We ran MACE-MPA-0+D3(BJ) (machine-learned potential) on GaAlO3 (space group R32) (R32 order with 29% unlike pairs) and found that its energy relative to the R32 ordering with 71% unlike pairs is 1.470 meV/atom. When YGaO3 (space group R-3) (R-3 order with 43% unlike pairs) is calculated with RPBE (remark: doubtful: it includes the strain energy of another functional's geometry), the energy relative to the R32 ordering with 71% unlike pairs is 24.36 meV/atom.